PBEsol on rescaled r²SCAN geometries gives cleavage on the (10-10) plane of AuSn in P63/mmc (NiAs-type structure, cut between atomic planes 1.26 Å apart, with Sn outermost on both sides, reconstructed in a cell of 4.36 × 11.21 Å) (remark: not checked against measurements) a relaxed W_sep (two-surface total, lowest-energy r2SCAN geometry found) of 1.41 J/m2.
hybrid DFT (HSE06) gives a W-for-In substitution in IGZO in P2/m, No. 10 (Ga and Zn ordered in rows, charge +2, spin 1/2, on the In site with 6 O at a mean 2.19 Å, about Ci symmetry, nucleus: In with 6 O at 2.13 to 2.29 Å, 3.35 Å from the atom with the most spin, mean of 2 alike) (remark: sensitive to the k-mesh) an indium-115 quadrupole coupling constant eQV_zz/h of 165 MHz, an asymmetry parameter η of 0.45, an atomic spin population (Voronoi partitioning) of 0.016 electrons, a s-projected spin magnetization within the atom's PAW sphere of 0.013 electrons, a p-projected spin magnetization within the atom's PAW sphere of 0.005 electrons and a d-projected spin magnetization within the atom's PAW sphere of 0.001 electrons.
rev-vdW-DF2 on r²SCAN+rVV10 geometries predicts that one CH4 molecule in amorphous GeS2 (at one cell's lowest site, centred 2.98 Å from the nearest atom of the undisturbed glass, closest contact H to S 2.77 Å) (remark: not checked against measurements; a learned potential made the glass) has an incorporation energy relative to the isolated gas species (negative if bound) of -0.09 eV.
DFT-PBEsol gives Mn adatom at a close-packed Au(100) step (remark: the same calculation in r2SCAN+rVV10 missed its lab check on barriers) an Ed on the upper terrace (hop mechanism) of 0.881 eV, a migration barrier along the step bottom, by hopping of 0.577 eV, a step-descent barrier by hopping, from the upper step edge of 1.076 eV, an ES barrier for descent by hopping, E_saddle(step) − E_saddle(terrace) of 0.251 eV, an energy barrier for an adatom at the upper step edge to descend by exchange with a step-edge atom of 0.313 eV and a ΔEES for the exchange mechanism, ETS(descent) − ETS(terrace) of -0.512 eV.
r²SCAN+rVV10 predicts that the band of the Al-O stretch of OH bonded to Al (2 modes per cell) at the reacting site after the step O-H* + HfCl4 → O-HfCl3* + HCl on AlN(10-10) with OH and H coadsorbed one per site on all first-layer Al and N atoms respectively (0.9 nm² cell) (remark: the product may have lower forms) has an average bond length for the stretching mode of 1.722 Å and a bond-projected interatomic force constant in Cartesian coordinates of 20.7 eV/Å².
PBEsol on HSE06 geometries gives a Fe-for-Ga substitution adjacent to the Be interstitial in wurtzite gallium(III) nitride (charge +2, spin 5/2, about Cs symmetry, nucleus: Ga with 4 N at 1.94 to 1.96 Å, 3.19 Å from the atom with the most spin, mean of 2 alike) a ⁶⁹Ga quadrupole coupling constant of 5.63 MHz and an atomic spin population (Voronoi partitioning) of 0.014 electrons.
DD-PBE0 on HSE06 geometries predicts that an Ir-for-Ti substitution in rutile titania (charge +1, spin 1, about D2h symmetry, nucleus: O with 1 Ir at 1.97 Å and 2 Ti at 1.97 to 1.99 Å, 1.97 Å from the atom with the most spin, mean of 4 alike) has an a_iso(¹⁷O) of -2.98 MHz, a ¹⁷O anisotropic hfi parameter (A∥ − a)/2 of -7.93 MHz, a ¹⁷O quadrupole coupling constant of -4.81 MHz and an atomic spin population (Voronoi partitioning) of 0.092 electrons.
RPBE on r²SCAN geometries gives Ge in solid solution in molybdenum phosphide in P-6m2, No. 187 (rich limits set by the pure elements or spontaneous vacancies, ignoring other compounds) (remark: not checked against measurements) an activation energy for interstitial diffusion at equilibrium under Mo-rich conditions, referenced to the most stable site of 7.13 eV and an activation energy for interstitial diffusion at equilibrium under P-rich conditions, referenced to the most stable site of 5.88 eV.
r²SCAN on r²SCAN+rVV10 geometries predicts that an N atom (in C6H18N3Si; bonded to 2 C and Si) of reacted SiH(NMe2)3 (split into C6H18N3Si (on N and Si) and H (on N)) on clean (0001) surface of β-Si3N4 (coverage 0.67 per nm²) (remark: the surface is metastable, as it has a lower form; other products may be lower) has a ground-state QTAIM charge of N of -1.50 e, a Q_Bader of N (final state, incl. core-hole charge) of -1.31 e and a ΔN_Bader of the adsorbate (core-hole state minus ground state, overestimates charge transfer) of 0.22.
DFT (r2SCAN) gives ZnSe (space group F-43m) doped with 6.9×10²⁰ cm⁻³ Cl occupying 3.12% of the Se sublattice (periodic array of neutral dopants, at the undoped r2SCAN lattice, no spin-orbit coupling) (remark: not checked against measurements) a scattering potential of the dopant for conduction electrons (product of cell volume and r.m.s. matrix element, wave vector change 0.55 Å⁻¹, 1.38 eV from the band edge) of 20 eV Å³.
r²SCAN on HSE06 geometries gives a Lu-for-Hf substitution adjacent to a Ti-for-Hf substitution in monoclinic hafnium dioxide (charge 0, spin 1/2, about C1 symmetry, nucleus: O with 3 Hf at 2.04 to 2.18 Å, 2.74 Å from the atom with the most spin) (remark: in a test radical the isotropic part was over 25% off the all-electron value) an a_iso(¹⁷O) of -11.0 MHz and a ¹⁷O anisotropic hfi parameter (A∥ − a)/2 of -9.75 MHz.
DFT-PBEsol gives the band of the bend of OH bonded to Ru and Si (mixed with the bend of OH bonded to Si; one mode per cell) at the reacting site before the step O-H* + O-Ru(EtCp)* → (O)2Ru* + EtCpH (earlier: Ru(EtCp)(dmpd) binds at O-H and loses dmpd as Hdmpd; dmpd = 2,4-dimethylpentadienyl) on amorphous SiO2 with 4.1 OH per nm² (1.5 nm² cell) (remark: not checked against measurements; one small patch, and a learned potential made the glass) an out-of-plane IR intensity per cell of 1.0 km/mol.
RPBE on rescaled r²SCAN geometries gives a free-standing 2.97 nm thick (111) film of TaC in Fm-3m (23 atomic layers, both faces Ta-terminated, 300 K, current along [1-21]) (remark: not checked against measurements) a Sharvin conductance per unit width with EF shifted by -0.2 eV of 23.1 G₀/nm, a Sharvin conductance per unit width with EF shifted by -0.1 eV of 22.3 G₀/nm, a Sharvin conductance per unit width with EF shifted by +0.1 eV of 20.1 G₀/nm and a Sharvin conductance per unit width with EF shifted by +0.2 eV of 23.2 G₀/nm.
hybrid DFT (HSE06) gives a Be-for-In substitution in ordered In0.25Al0.75As in P-43m, No. 215 (an ordered alloy) a shortest Be–As bond length, q = -1 of 2.31 Å and a distance of the Be atom from the lattice site, charge -1 of 0.01 Å.
B2GP-PLYP-D3(BJ)//ωB97X-D3(BJ) gives the gas-phase dissociative ionization e⁻ + Ti(NCO)(NMe2)3 → Ti(NCO)(NMe2)2⁺ + NMe2 + 2 e⁻ (remark: not checked against measurements) a thermochemical onset at 0 K of 9.80 eV.
r²SCAN with semicore states gives an O atom (bonded to 2 In and 1 Ga at 1.81 to 2.25 Å) in amorphous oxide of In and Ga in the atomic ratio 2:1 (defect-free, quenched sample 6) (remark: such values missed their lab check; a learned potential made the glass) a nuclear quadrupole coupling constant C_Q of ¹⁷O of -5.72 MHz.